Q: What does transition-state theory on r²SCAN+rVV10 give for the reaction Ru(tmm)(CO)3 → Ru(tmm)(CO)2* + CO (Ru(tmm)(CO)3 = tricarbonyl(trimethylenemethane)ruthenium) at a full inhibitor layer of acetylacetone (enol) (bound by Hacac + OH* → C5H7O2* + H2O; 2.8 per nm²) on Cu<sub>2</sub>O(100) model of the Cu native oxide, with 5.6 bridging OH sites per nm² (1.43 nm² cell, gas at 10 Pa) (remark: not checked against measurements; a higher saddle may lie on the way; from a constrained structure, not a true saddle; the constraint may raise the top; with estimated vibrations)?
A: The lg(r<sub>net</sub> / s⁻¹) per site, competing pathways excluded, T = 150 °C is -31.7, the lg(r<sub>net</sub> / s⁻¹) per site, competing pathways excluded, T = 250 °C is -25.9 and the lg(r<sub>net</sub> / s⁻¹) per site, competing pathways excluded, T = 350 °C is -21.9.

Q: What does r2SCAN give for monoclinic (P21/c) ZrO2 with Sc on 9.38% of the cation sites and V on 9.38% of the cation sites (stress-free, one quasi-random Zr26Sc3V3O64 cell) (remark: not checked against measurements)?
A: The shortest edge length of the pseudo-cubic unit cell is 5.121 Å, the intermediate pseudocubic lattice parameter is 5.152 Å and the longest pseudocubic lattice parameter is 5.365 Å.

Task: estimate the r²SCAN+rVV10 result for CoCp2 adsorbed on bare α-Al2O3(0001) (coverage 0.73 per nm², intact) (remark: partly dissociated, with a bond stretched by over 18%; a dense layer's value rather than a lone molecule's).
Answer: total Bader charge summed over the adsorbate atoms, net of nuclear charge -0.15 e, vacuum energy level shift on adsorption 0.18 eV and absolute net spin population of the adsorbate from Hirshfeld analysis 0.94 μ_B

Q: What does PBEsol give for a rutile cell of 8 TiO<sub>2</sub> formula units with 2 Ti replaced with La and 1 O atom removed (lowest arrangement found, stress-free, space group P1, the ideal rutile cell's axes a ≤ b) (remark: the same calculation in r2SCAN+rVV10 missed its lab check; the rutile cell is probably only metastable; the rutile cell is partly reconstructed; undoped rutile TiO2 comes out much too soft)?
A: The soft TO mode frequency for E ∥ a is 180 cm^-1, the soft-mode frequency along the b axis is 226 cm^-1, the wavenumber of the soft transverse optical phonon polarised along c is 119 cm^-1, the soft-mode fraction of the ionic dielectric constant along a is 0.12, the soft-mode fraction of the ionic dielectric tensor component ε<sub>ion</sub>,bb is 0.12 and the relative weight of the soft mode in the phonon part of the permittivity (E ∥ c) is 0.11.